DFT results

| crystal | functional | remark | result |
|---|---|---|---|
| melt-quenched amorphous Ge-Se-Ga-S (33 at.% Se, 24 at.% Ga and 7 at.% S, balance Ge) | r2SCAN with HSE06's shift | a learned potential made the glass; this method failed a lab check: Tauc gap, between like materials | calculated Tauc gap 0.982 eV |
| melt-quenched amorphous Ti-doped HfO2 (16 cation % Ti) | r2SCAN with HSE06's shift | a learned potential made the glass | calculated Tauc gap 4.34 eV; refractive index at 633 nm 2.143 |
| melt-quenched amorphous yttrium hafnium aluminum oxide (Y0.5Hf0.32Al0.18O1.66) | r2SCAN with HSE06's shift | a learned potential made the glass | calculated Tauc gap 5.49 eV; refractive index at 633 nm 1.963 |
| melt-quenched amorphous HfAlZrON (26.4 at.% Hf, 7.1 at.% Al, 3.7 at.% Zr, 46.4 at.% O and 16.3 at.% N) | r2SCAN with HSE06's shift | a learned potential made the glass | calculated Tauc gap 3.73 eV; refractive index at 633 nm 2.246 |
| amorphous Ta62Al38 oxide | r2SCAN with HSE06's shift | a learned potential made the glass | calculated Tauc gap 4.81 eV; refractive index at 633 nm 2.000 |
| melt-quenched amorphous HfSiAlON (20.7 at.% Hf, 12.3 at.% Si, 3.3 at.% Al, 49 at.% O and 14.6 at.% N) | r2SCAN with HSE06's shift | a learned potential made the glass | calculated Tauc gap 4.40 eV; refractive index at 633 nm 2.024 |
| melt-quenched amorphous SiBON (25.8 at.% Si, 15.2 at.% B, 28.3 at.% O and 30.7 at.% N) | r2SCAN with HSE06's shift | a learned potential made the glass | calculated Tauc gap 4.96 eV; refractive index at 633 nm 1.727 |
| melt-quenched amorphous aluminum hafnium silicon oxide (Al0.34Hf0.33Si0.33O1.83) | r2SCAN with HSE06's shift | a learned potential made the glass | calculated Tauc gap 5.91 eV; refractive index at 633 nm 1.774 |
| melt-quenched amorphous S-Ge-As-Te (28 at.% Ge, 27 at.% As and 14 at.% Te, balance S) | r2SCAN with HSE06's shift | a learned potential made the glass; this method failed a lab check: Tauc gap, between like materials | calculated Tauc gap 1.09 eV |
| amorphous La61Al29Ba10 oxide | r2SCAN with HSE06's shift | a learned potential made the glass | calculated Tauc gap 5.26 eV; refractive index at 633 nm 1.940 |
| melt-quenched amorphous hafnium titanium aluminum oxide (Hf0.7Ti0.17Al0.13O1.935) | r2SCAN with HSE06's shift | a learned potential made the glass | calculated Tauc gap 4.27 eV; refractive index at 633 nm 2.120 |
| melt-quenched amorphous silicon lithium oxide (Si0.79Li0.21O1.685) | r2SCAN with HSE06's shift | a learned potential made the glass | calculated Tauc gap 7.30 eV; refractive index at 633 nm 1.499 |
| melt-quenched amorphous aluminum calcium boron oxide (Al0.56Ca0.25B0.19O1.375) | r2SCAN with HSE06's shift | a learned potential made the glass | calculated Tauc gap 5.89 eV; refractive index at 633 nm 1.638 |
| melt-quenched amorphous Te-Ge-As-Si (16 at.% Ge, 9 at.% As and 9 at.% Si, balance Te) | r2SCAN with HSE06's shift | a learned potential made the glass; this method failed a lab check: Tauc gap, between like materials | calculated Tauc gap 0.714 eV |
| melt-quenched amorphous aluminum silicon oxide (Al0.6Si0.4O1.7) | r2SCAN with HSE06's shift | a learned potential made the glass | calculated Tauc gap 6.11 eV; refractive index at 633 nm 1.578 |
| amorphous Zr58Ta25Nb17 oxide | r2SCAN with HSE06's shift | a learned potential made the glass | calculated Tauc gap 4.49 eV; refractive index at 633 nm 2.195 |